r²SCAN with spin-orbit coupling predicts that tetragonal HgCdSi2As4 (I-4, #82) has a band gap with spin-orbit coupling in r2SCAN of 0.56 eV.